DFT results

r2SCAN+rVV10 gives monoclinic (P21/c) ZrO2 with Zn on 3.12% of the cation sites and compensating vacancies on 1.56% of the O sites (clamped to the polar phase's (001) plane at -2% biaxial strain, in its own lowest orientation, one quasi-random Zr31ZnO63 cell) an average volume per cation of 33.98 Å3 and a mean in-plane stress (tensile positive) of -9.2 GPa. transition-state theory on PBEsol with r2SCAN+rVV10's prefactor gives a single rhodium adatom at an A-type step, with its square microfacet, on Ir(111) (remark: the same calculation in r2SCAN+rVV10 missed its lab check on barriers) a hop frequency per pathway along the bottom of the step at 25 °C of 3.4e-05 s⁻¹, a hop frequency per pathway along the bottom of the step at 100 °C of 0.098 s⁻¹, a hop frequency per pathway along the bottom of the step at 250 °C of 880 s⁻¹ and a hop frequency per pathway along the bottom of the step at 400 °C of 140000 s⁻¹. harmonic transition-state theory on RPBE//rev-vdW-DF2 gives the reaction MoH((CH3)3CN)2Cl* → Mo((CH3)3CN)2Cl* + H* on Mo(110) a log10 k$_{b}$ (s⁻¹ per site, unit coverages) at 300 °C of 9.6. r2SCAN with HSE06 band edges gives the point defect Si$_\text{i}$ in aluminium nitride (remark: a lower state may be missing; the guest may have taken a host atom's site) a maximum stable charge state, q$_{max}$ of 4 e. rev-vdW-DF2 predicts that an ordered monolayer of the phosphonic acid C10H6F17O3P (R-PO(OH)2 → RPO3H* + ½ H2, R = 1H,1H,2H,2H-perfluorodecyl) on bare Cu(100) (3.16 molecules per nm², 1 per cell) (remark: not checked against measurements) has an average reaction energy per adsorbate (uncoated surface and gas as reference, negative = favourable) of -2.07 eV, a monolayer formation energy per unit area from the uncoated surface and the gas (negative if favourable) of -6.5 eV/nm² and a substrate work function before coating of 4.81 eV. DD-r2SCAN predicts that the point defect Zn$_\text{In}$ in monoclinic indium gallium zinc oxide (space group P2/m, monoclinic) (with its cations ordered, in its lowest form at each charge) (remark: the supercell may bias an open shell's anisotropy; not checked against measurements) has a strain derivative of the formation energy in charge state 0 under tensile biaxial strain in the (001) plane of 111 meV/% and a strain derivative of the defect formation energy under uniaxial tension along [100], charge state 0 of 16 meV/%. PBEsol on r2SCAN geometries gives the point defect Li$_\text{Al}$ in tetragonal titanium trialuminide (space group I4/mmm, tetragonal) (the lowest of the inequivalent sites) (remark: not checked against measurements) an E$_{sol}$(Li), μ_Li = E$_{bulk}$(Li), μ_Al = E$_{bulk}$(Al) of 1.18 eV. B2GP-PLYP-D3(BJ)//ωB97X-D3(BJ) gives the gas-phase dissociative ionization e⁻ + SiH3(SiMe3) → SiH3 + SiMe3⁺ + 2 e⁻ (remark: not checked against measurements) a 0 K thermochemical limit for the reaction of 9.47 eV.